Calculations on C<sub>16</sub>H<sub>20</sub>N<sub>2</sub>OS (P-1, triclinic) with r²SCAN+rVV10 yield a mean Bader charge (C) of 0.16 e, a mean Bader charge (H) of 0.06 e, a mean Bader charge (O) of -1.26 e, a mean Bader charge (N) of -1.32 e and a mean Bader charge (S) of 0.15 e.